DFT results

[r²SCAN ΔSCF on r²SCAN+rVV10 geometries] amorphous HfO2 with 6.7 OH groups/nm², surface Hf atom (bonded to 6 O, and to O of the adsorbate; 3.0 Å below the adsorbate-free surface's top heavy atom) beside intact adsorbed SO2, areal coverage of 0.84 per square nanometer (remark: its lab check passed, but had no case like this; one small patch, and a learned potential made the glass; its calibration, in a metal, may not carry over; less sure for a transition metal in a compound): core-level Hf 4f7/2 binding energy (from the vacuum level of the adsorbate-free surface, calibrated to one measured line) = 20.92 eV
[HSE06 ΔSCF on r²SCAN+rVV10 geometries] fluorinated wurtzite ZnO(10-10) with 11.9 F per nm², Hf atom (bonded to 4 Cl, and to O and F of the surface) of intact adsorbed HfCl4, areal coverage of 0.75 per square nanometer (remark: its lab check passed, but had no case like this; the surface is metastable, as it has a lower form; its calibration, in a metal, may not carry over; at best metastable, as a reacted form is lower; a bond of the surface opens; less sure for a transition metal in a compound): core-level Hf 4f7/2 binding energy (from the vacuum level of the adsorbate-free surface, calibrated to one measured line) = 24.22 eV
[PBEsol ΔSCF on r²SCAN+rVV10 geometries] chlorinated α-Al2O3(0001) slab with a terminal Cl density of 5.1 nm⁻² and a bridging OH density of 5.1 nm⁻², Hf atom (in C9H24HfN3; bonded to 3 N, and to 2 Cl and O of the surface) of the adsorbed product of the step O-H* + Hf(NEtMe)4 → O-Hf(NEtMe)3* + HNEtMe, areal coverage of 0.73 per square nanometer (remark: its lab check passed, but had no case like this; its calibration, in a metal, may not carry over; the product may have lower forms; less sure for a transition metal in a compound): core-level Hf 4f7/2 binding energy (from the vacuum level of the adsorbate-free surface, calibrated to one measured line) = 23.20 eV
[HSE06 ΔSCF on r²SCAN+rVV10 geometries] amorphous SiO2 with 2.1 OSiMe3 and 2.1 OH per nm², Hf atom (in C4H13HfO4; bonded to 4 O, and to 2 O of the surface) of reacted Hf(OMe)4 (turned into C4H13HfO4 (with H from the slab, on O)), coverage 0.69 per nm² (remark: its lab check passed, but had no case like this; one small patch, and a learned potential made the glass; the surface is metastable, as it has a lower form; its calibration, in a metal, may not carry over; other products may be lower; less sure for a transition metal in a compound): core-level Hf 4f7/2 binding energy (from the vacuum level of the adsorbate-free surface, calibrated to one measured line) = 20.80 eV